| Crystal | Symmetry | System | Method | Remark | Result |
|---|---|---|---|---|---|
| clean Pt(111) | - | surface Pt atom (bonded to 8 Pt, and to Al of the adsorbate; level with the adsorbate-free surface's top heavy atom; one of 3 alike) beside the adsorbed product of the step AlMe2* → AlMe* + Me* (earlier: AlMe3 monomer dissociates at its bond to Me), adsorbate coverage of 0.94 per nm² | r²SCAN on r²SCAN+rVV10 geometries | one Me had left the Al atom beforehand, which the equation doesn't show; the program warned about the relaxation's electronic state; the product may have lower forms | ground-state Bader charge of Pt -0.24 e; atoms-in-molecules (AIM) charge on Pt with the core vacancy present and its charge counted -0.15 e |
| RhAl | Pm-3m, no. 221 | Pt(Rh) defect | r²SCAN | - | Pt Bader charge -2.43 e; local magnetic moment on Pt 0 Bohr magnetons; relaxation volume 2.3 Å3; d_min(Pt-Al) 2.61 Å; d_min(Pt-Rh) 2.97 Å |